Relaxed structures from a DFT study of Mn on Ga's site at the perfect screw dislocation in GaAs (F-43m)

They can include metastable forms and reference structures, such as a clean host or a free molecule. Learned potentials proposed many of the starting structures, and made any amorphous part.

The defect in the dipole's cell (As288Ga287Mn, charge -1, net moment 5 μB), relaxed in r2SCAN:
576
Lattice="21.2493 -19.6576 2.0034 20.655 19.6576 -2.0062 0 0 16.0337" pbc="T T T"
Ga 30.106 10.234 -0.967
As 27.775 9.469 -0.751
Ga 13.841 6.893 -0.677
As 13.843 9.345 -0.746
As 25.467 6.181 -0.56
Ga 16.156 10.18 -0.596
Ga 23.125 10.26 -0.564
As 16.152 12.634 -0.557
Ga 25.429 13.559 -0.589
As 18.513 6.123 -0.504
Ga 20.824 6.963 -0.485
As 20.812 9.419 -0.526
As 23.115 12.718 -0.502
Ga 18.459 13.475 -0.469
Ga 18.544 3.67 -0.361
As 18.439 15.928 -0.32
Ga 20.735 16.783 -0.291
Ga 40.718 0.396 0.036
As 20.659 19.232 -0.023
Ga 5.787 0.485 0.113
Ga 14.121 -2.953 0.378
Ga 27.966 -2.842 0.448
Ga 30.008 0.526 0.355
As 5.688 2.925 0.384
Ga 35.972 3.601 0.443
As 33.668 2.726 0.619
Ga 8.003 3.701 0.617
As 11.852 -3.881 0.692
As 8.01 6.166 0.727
As 30.4 -6.948 0.82
Ga 11.81 -6.296 0.773
Ga 31.287 6.954 0.912
As 10.336 9.409 0.973
As 31.29 9.413 0.987
As 9.459 -6.967 1.122
Ga 10.33 6.95 1.057
Ga 32.717 -6.142 1.172
As 28.941 6.253 1.219
Ga 12.666 10.191 1.209
As 32.648 -3.699 1.291
As 12.728 2.786 1.327
Ga 28.953 3.829 1.293
Ga 26.616 10.281 1.297
As 15.019 6.091 1.373
As 17.325 9.379 1.427
As 24.297 9.454 1.424
As 26.616 12.743 1.367
Ga 14.974 13.457 1.431
Ga 7.039 -2.765 1.53
Ga 15.033 3.634 1.518
As 21.994 6.154 1.527
Ga 17.334 6.923 1.476
Ga 24.305 6.997 1.452
Ga 19.637 10.218 1.478
As 19.625 12.672 1.53
Ga 21.933 13.514 1.526
As 4.739 -3.639 1.589
Ga 34.97 -2.957 1.588
As 26.664 2.904 1.579
As 10.711 -0.566 1.658
As 19.714 2.849 1.68
Ga 22.018 3.697 1.666
As 21.899 15.967 1.685
As 34.857 -0.502 1.944
Ga 12.945 0.372 1.915
Ga 26.615 0.434 1.896
As 17.504 -0.454 2.02
As 24.343 -0.4 1.978
Ga 2.28 0.439 2.008
Ga 19.799 0.402 1.966
Ga 37.184 0.358 2.025
As 6.956 -0.33 2.096
As 20.002 -16.81 2.299
Ga 22.304 -15.956 2.31
As 22.19 -3.693 2.277
Ga 17.569 -2.905 2.269
Ga 24.495 -2.844 2.309
As 22.279 -13.503 2.444
As 19.918 -6.99 2.436
Ga 22.228 -6.146 2.436
As 15.268 -3.751 2.4
As 37.161 2.807 2.398
Ga 4.533 3.735 2.405
Ga 17.621 -12.747 2.495
Ga 24.59 -12.665 2.514
As 17.616 -10.288 2.543
As 24.585 -10.211 2.539
Ga 19.93 -9.447 2.489
Ga 15.278 -6.205 2.537
As 29.215 -3.625 2.492
As 15.306 -13.588 2.597
As 26.893 -6.919 2.585
Ga 10.611 -2.912 2.612
Ga 26.897 -9.365 2.668
Ga 29.208 -6.068 2.739
As 9.176 3.015 2.718
Ga 12.964 -9.476 2.762
As 12.968 -7.026 2.774
Ga 32.479 3.636 2.76
As 32.477 6.104 2.843
Ga 30.061 0.613 2.979
Ga 30.111 10.248 3.043
Ga 9.075 0.611 3.066
As 11.524 6.113 3.13
As 33.913 -7.02 3.197
Ga 8.288 -6.098 3.191
Ga 11.525 3.646 3.225
As 30.125 3.028 3.258
Ga 13.843 6.922 3.333
Ga 27.784 7.008 3.281
As 13.833 9.381 3.264
As 27.784 9.465 3.274
As 8.314 -3.627 3.364
Mn 31.488 -2.871 3.365
Ga 16.152 10.194 3.413
Ga 23.122 10.253 3.445
As 16.143 12.648 3.45
Ga 25.426 13.55 3.411
As 18.506 6.111 3.503
As 25.469 6.186 3.451
Ga 20.818 6.956 3.521
As 20.809 9.412 3.48
As 23.113 12.708 3.503
Ga 18.453 13.485 3.541
As 36.211 -3.749 3.574
As 16.22 2.809 3.582
Ga 18.532 3.656 3.648
Ga 25.495 3.729 3.568
Ga 38.508 -2.909 3.699
Ga 3.542 -2.832 3.652
As 23.19 2.886 3.689
As 18.424 15.94 3.691
Ga 20.723 16.791 3.722
As 27.91 -0.332 3.873
As 38.447 -0.456 3.959
As 3.385 -0.393 3.994
As 20.963 -0.424 3.994
Ga 16.266 0.371 3.963
Ga 23.244 0.435 3.965
Ga 40.738 0.4 4.007
As 20.633 19.24 4
As 13.936 -0.481 4.066
Ga 5.652 0.442 4.077
Ga 33.861 0.375 4.103
As 23.48 -16.77 4.289
Ga 18.817 -16.005 4.334
As 18.735 -3.727 4.287
Ga 21.036 -2.874 4.255
Ga 18.76 -6.181 4.435
As 25.689 -3.638 4.374
Ga 14.077 -2.926 4.386
Ga 28.007 -2.783 4.373
As 31.656 -0.553 4.435
As 5.71 2.91 4.393
As 18.797 -13.546 4.477
As 25.764 -13.47 4.524
Ga 21.109 -12.7 4.457
As 21.102 -10.243 4.495
Ga 23.417 -9.4 4.527
As 16.451 -7.021 4.526
As 23.408 -6.943 4.465
Ga 25.724 -6.096 4.546
Ga 35.986 3.643 4.466
Ga 14.144 -12.761 4.648
Ga 16.456 -9.475 4.565
Ga 28.078 -12.643 4.692
As 14.145 -10.308 4.715
As 28.081 -10.191 4.694
As 11.743 -3.661 4.678
As 33.69 2.801 4.664
Ga 7.998 3.839 4.676
As 30.421 -6.934 4.815
Ga 11.758 -6.146 4.774
As 7.989 6.26 4.75
Ga 30.407 -9.388 4.917
Ga 31.284 6.938 4.914
As 10.341 9.425 4.979
As 31.287 9.401 4.99
As 9.45 -6.945 5.139
Ga 10.334 6.968 5.06
Ga 32.779 -6.243 5.205
As 28.963 6.164 5.246
As 32.85 -3.839 5.268
Ga 12.67 10.188 5.252
Ga 26.604 10.289 5.302
As 12.721 2.736 5.365
Ga 28.962 3.696 5.364
As 15.015 6.072 5.375
As 17.325 9.374 5.429
As 24.293 9.448 5.433
As 26.6 12.741 5.378
Ga 7.059 -2.808 5.503
Ga 15.03 3.609 5.533
As 21.989 6.155 5.534
Ga 17.33 6.916 5.483
Ga 24.3 6.99 5.462
Ga 19.639 10.216 5.484
As 19.631 12.673 5.532
Ga 14.983 13.447 5.459
Ga 21.941 13.519 5.531
As 4.746 -3.654 5.587
Ga 35.087 -2.969 5.628
As 26.646 2.919 5.591
Ga 9.039 0.559 5.672
As 19.713 2.849 5.684
Ga 22.018 3.7 5.669
As 21.912 15.975 5.685
Ga 19.782 0.399 5.942
Ga 26.751 0.475 5.858
As 17.499 -0.462 5.966
As 35.14 -0.507 5.957
As 6.832 -0.387 6.026
As 24.442 -0.381 5.984
Ga 37.373 0.378 6.033
Ga 12.851 0.331 6.129
Ga 2.272 0.439 6.053
As 20.005 -16.809 6.301
Ga 22.307 -15.959 6.312
As 22.208 -3.682 6.294
Ga 17.56 -2.909 6.263
Ga 24.515 -2.826 6.326
As 22.287 -13.503 6.449
Ga 22.24 -6.137 6.448
As 15.26 -3.76 6.381
As 37.197 2.816 6.398
Ga 4.53 3.733 6.387
Ga 17.631 -12.729 6.507
Ga 24.598 -12.659 6.522
As 24.592 -10.205 6.546
Ga 19.937 -9.435 6.501
As 19.927 -6.98 6.45
Ga 15.275 -6.214 6.532
As 29.247 -3.637 6.545
As 15.32 -13.558 6.618
As 17.624 -10.273 6.557
As 26.907 -6.919 6.59
As 9.17 2.873 6.649
Ga 12.96 -9.482 6.736
Ga 26.912 -9.376 6.669
As 12.958 -7.026 6.721
Ga 29.233 -6.092 6.75
Ga 10.607 -3.013 6.825
Ga 32.439 3.643 6.795
As 32.46 6.109 6.861
As 31.659 -0.572 6.97
Ga 30.106 10.233 7.049
Ga 31.601 -3.015 7.146
As 10.695 -0.588 7.081
As 11.509 6.106 7.131
Ga 8.267 -6.106 7.212
Ga 11.48 3.645 7.199
As 33.919 -7.024 7.267
As 30.129 2.87 7.348
Ga 13.843 6.887 7.338
Ga 27.774 7.02 7.257
As 13.848 9.337 7.269
As 27.775 9.467 7.267
As 8.27 -3.649 7.403
Ga 16.16 10.176 7.423
Ga 25.43 13.558 7.427
As 18.514 6.122 7.512
As 25.468 6.179 7.457
Ga 20.824 6.963 7.531
As 20.813 9.419 7.49
Ga 23.126 10.26 7.452
As 16.159 12.63 7.461
As 23.115 12.717 7.514
Ga 18.465 13.474 7.549
As 36.241 -3.76 7.63
As 16.244 2.815 7.597
Ga 25.489 3.722 7.604
Ga 38.527 -2.908 7.735
Ga 3.559 -2.825 7.653
As 23.18 2.886 7.694
Ga 18.544 3.67 7.655
As 18.451 15.928 7.704
Ga 20.745 16.784 7.73
Ga 33.815 0.334 7.885
Ga 23.232 0.434 7.938
As 38.452 -0.459 8.031
As 3.484 -0.381 8.006
As 20.934 -0.42 7.986
As 27.792 -0.387 7.965
Ga 16.429 0.379 7.966
As 20.663 19.233 7.994
As 14.186 -0.504 8.053
Ga 40.73 0.403 8.05
Ga 5.787 0.485 8.129
As 23.473 -16.766 8.301
Ga 18.837 -15.987 8.344
As 18.721 -3.72 8.292
Ga 21.024 -2.869 8.258
Ga 18.751 -6.175 8.443
As 25.707 -3.654 8.385
Ga 14.12 -2.954 8.394
Ga 29.997 0.558 8.357
As 5.688 2.925 8.4
As 18.811 -13.534 8.484
As 25.765 -13.469 8.535
Ga 21.119 -12.694 8.463
As 21.11 -10.239 8.502
Ga 23.423 -9.399 8.536
As 16.438 -7.013 8.536
As 23.414 -6.945 8.474
Ga 28.03 -2.813 8.452
Ga 35.981 3.612 8.459
Ga 16.446 -9.47 8.575
Ga 25.731 -6.107 8.555
As 33.677 2.743 8.638
Ga 8.003 3.7 8.633
Ga 14.131 -12.745 8.661
Ga 28.073 -12.625 8.736
As 14.124 -10.281 8.725
As 28.08 -10.176 8.72
As 11.851 -3.881 8.708
As 8.01 6.165 8.744
As 30.409 -6.937 8.835
Ga 11.809 -6.296 8.79
Ga 30.414 -9.399 8.934
Ga 31.287 6.956 8.93
As 10.337 9.403 8.989
As 31.29 9.415 9.005
As 9.458 -6.968 9.139
Ga 10.331 6.944 9.072
Ga 32.72 -6.14 9.211
As 28.941 6.255 9.241
Ga 12.67 10.172 9.222
As 32.703 -3.657 9.313
As 12.727 2.785 9.343
Ga 28.957 3.831 9.321
Ga 26.616 10.28 9.314
As 15.021 6.085 9.388
As 17.328 9.375 9.444
As 24.297 9.453 9.441
As 26.616 12.742 9.384
Ga 14.983 13.447 9.449
Ga 7.039 -2.766 9.546
Ga 15.033 3.63 9.534
As 21.994 6.154 9.543
Ga 17.335 6.92 9.493
Ga 24.306 6.996 9.469
Ga 19.64 10.215 9.495
As 19.629 12.67 9.547
Ga 21.936 13.514 9.543
As 4.739 -3.639 9.605
Ga 35.034 -2.929 9.613
As 26.667 2.903 9.599
As 10.711 -0.567 9.675
As 19.713 2.85 9.696
Ga 22.017 3.698 9.683
As 21.904 15.966 9.705
As 34.893 -0.483 9.946
Ga 12.945 0.371 9.931
Ga 26.611 0.431 9.916
As 17.503 -0.453 10.036
As 24.341 -0.398 9.996
Ga 2.283 0.44 10.025
Ga 19.798 0.403 9.982
Ga 37.216 0.372 10.036
As 6.955 -0.331 10.113
As 20.009 -16.804 10.315
Ga 22.31 -15.951 10.326
As 22.198 -3.691 10.293
Ga 17.566 -2.904 10.284
Ga 24.505 -2.84 10.326
As 15.265 -3.751 10.416
As 37.169 2.814 10.414
Ga 4.533 3.733 10.422
As 22.285 -13.497 10.461
Ga 17.626 -12.742 10.511
Ga 24.597 -12.658 10.53
Ga 19.933 -9.443 10.505
As 19.922 -6.987 10.453
Ga 22.233 -6.144 10.452
As 15.311 -13.58 10.614
As 17.62 -10.283 10.56
As 24.595 -10.201 10.557
As 26.913 -6.901 10.608
Ga 15.277 -6.205 10.553
As 29.269 -3.622 10.606
Ga 10.61 -2.912 10.628
Ga 26.91 -9.355 10.686
As 9.175 3.014 10.735
Ga 12.964 -9.476 10.779
As 12.967 -7.026 10.791
Ga 29.248 -6.091 10.783
Ga 32.477 3.637 10.774
Ga 30.023 0.608 10.941
As 32.475 6.104 10.862
Ga 9.074 0.61 11.083
As 11.524 6.108 11.147
Ga 30.111 10.249 11.061
As 33.923 -7.037 11.21
Ga 8.288 -6.099 11.208
Ga 11.524 3.643 11.242
As 30.128 3.014 11.286
Ga 13.845 6.913 11.348
Ga 27.782 7.009 11.3
As 13.836 9.37 11.278
As 27.783 9.466 11.292
As 8.314 -3.628 11.38
Ga 31.568 -2.911 11.37
Ga 16.154 10.188 11.429
Ga 25.426 13.55 11.429
As 18.506 6.111 11.521
As 25.468 6.185 11.468
Ga 20.818 6.955 11.538
As 20.81 9.411 11.498
Ga 23.123 10.252 11.462
As 16.147 12.642 11.468
As 23.114 12.708 11.52
As 36.224 -3.757 11.597
As 16.22 2.809 11.6
Ga 25.494 3.729 11.586
Ga 18.456 13.482 11.558
Ga 38.522 -2.909 11.721
Ga 3.545 -2.833 11.67
As 23.188 2.887 11.705
Ga 18.532 3.655 11.665
As 18.427 15.936 11.712
Ga 20.725 16.789 11.741
As 27.905 -0.336 11.902
As 38.455 -0.457 11.977
As 3.385 -0.394 12.013
As 20.961 -0.424 12.01
Ga 16.265 0.371 11.98
Ga 23.242 0.437 11.984
Ga 40.745 0.4 12.026
As 20.631 19.238 12.021
As 13.936 -0.481 12.083
Ga 5.651 0.441 12.094
Ga 33.892 0.362 12.096
As 23.481 -16.77 12.306
As 18.731 -3.727 12.3
Ga 21.03 -2.874 12.265
As 31.657 -0.571 12.35
Ga 18.824 -16 12.351
As 25.691 -3.639 12.392
Ga 14.076 -2.926 12.402
As 5.709 2.908 12.41
As 18.8 -13.542 12.494
As 25.762 -13.472 12.541
Ga 21.112 -12.698 12.474
As 21.104 -10.241 12.511
Ga 23.419 -9.399 12.544
As 16.45 -7.022 12.542
As 23.409 -6.942 12.481
Ga 18.758 -6.181 12.45
Ga 28.002 -2.777 12.455
Ga 35.98 3.628 12.483
Ga 16.455 -9.476 12.581
Ga 25.726 -6.097 12.568
Ga 14.144 -12.763 12.665
Ga 28.075 -12.65 12.71
As 14.144 -10.31 12.732
As 28.077 -10.2 12.713
As 11.743 -3.661 12.695
As 33.677 2.782 12.676
Ga 7.997 3.835 12.693
Ga 11.757 -6.146 12.791
As 7.987 6.255 12.768
Ga 30.404 -9.419 12.942
As 30.412 -6.967 12.853
Ga 31.281 6.937 12.932
As 10.338 9.412 13.001
As 31.287 9.4 13.007
Ga 10.334 6.958 13.08
As 9.45 -6.944 13.156
Ga 32.767 -6.301 13.207
As 32.803 -3.888 13.276
As 28.96 6.162 13.264
Ga 12.669 10.175 13.26
Ga 26.603 10.291 13.32
As 12.721 2.736 13.382
Ga 28.961 3.693 13.386
As 15.014 6.073 13.395
As 17.325 9.373 13.448
As 26.6 12.743 13.396
Ga 7.06 -2.808 13.521
Ga 17.33 6.915 13.5
Ga 24.299 6.991 13.479
As 24.293 9.449 13.451
Ga 19.639 10.215 13.501
Ga 14.977 13.444 13.47
Ga 21.941 13.518 13.548
As 4.748 -3.654 13.605
Ga 35.07 -2.967 13.619
As 26.643 2.919 13.609
Ga 15.03 3.609 13.551
As 21.988 6.155 13.551
As 19.631 12.672 13.55
Ga 9.04 0.558 13.689
As 19.712 2.849 13.701
Ga 22.017 3.701 13.687
As 21.912 15.974 13.703
Ga 26.751 0.476 13.893
As 17.498 -0.462 13.984
As 35.132 -0.515 13.972
As 6.832 -0.387 14.044
As 24.439 -0.382 14.001
Ga 19.781 0.399 13.959
Ga 37.371 0.368 14.048
Ga 12.851 0.331 14.147
Ga 2.271 0.438 14.072
As 20.006 -16.81 14.319
Ga 22.307 -15.961 14.329
As 22.192 -3.685 14.302
Ga 17.559 -2.91 14.279
Ga 24.492 -2.829 14.333
As 15.259 -3.761 14.397
As 37.191 2.806 14.416
Ga 4.528 3.729 14.404
As 22.285 -13.506 14.467
Ga 17.627 -12.736 14.523
Ga 24.596 -12.663 14.539
Ga 19.933 -9.44 14.517
As 19.922 -6.984 14.465
Ga 15.275 -6.215 14.548
Ga 22.233 -6.14 14.462
As 15.314 -13.57 14.635
As 17.62 -10.279 14.573
As 24.587 -10.21 14.564
As 26.897 -6.929 14.61
As 29.218 -3.65 14.586
Ga 26.906 -9.384 14.689
As 12.957 -7.027 14.738
As 9.17 2.872 14.667
Ga 12.959 -9.483 14.753
Ga 29.22 -6.106 14.782
Ga 10.609 -3.013 14.842
Ga 32.427 3.634 14.819
As 31.647 -0.618 14.947
As 32.457 6.102 14.876
As 10.696 -0.588 15.098
Ga 8.267 -6.105 15.229
Ga 31.58 -3.055 15.183
Ga 11.48 3.644 15.218
As 11.508 6.105 15.151
As 33.917 -7.04 15.273
Ga 27.773 7.022 15.273
As 8.271 -3.648 15.421
As 30.124 2.847 15.364
As 36.209 -3.764 15.636
As 16.244 2.816 15.616
Ga 25.486 3.725 15.62
Ga 38.504 -2.915 15.744
Ga 3.559 -2.825 15.67
As 23.178 2.885 15.711
Ga 33.792 0.307 15.904
As 3.484 -0.381 16.025
As 20.933 -0.421 16.003
As 27.792 -0.403 15.986
Ga 16.429 0.38 15.984
Ga 23.232 0.433 15.956
As 14.187 -0.503 16.071
As 38.437 -0.467 16.053
As 23.471 -16.769 16.319
As 18.718 -3.722 16.309
Ga 21.021 -2.871 16.273
Ga 18.832 -15.994 16.36
As 25.657 -3.666 16.382
As 18.805 -13.541 16.501
Ga 21.114 -12.7 16.479
As 21.102 -10.246 16.519
As 23.399 -6.954 16.489
Ga 18.749 -6.178 16.459
As 25.762 -13.474 16.553
Ga 16.444 -9.474 16.591
Ga 23.415 -9.407 16.553
As 16.437 -7.016 16.553
Ga 25.712 -6.116 16.571
Ga 14.128 -12.751 16.678
As 14.122 -10.286 16.741
As 28.073 -10.185 16.739
Ga 28.069 -12.63 16.753
Ga 30.406 -9.403 16.952
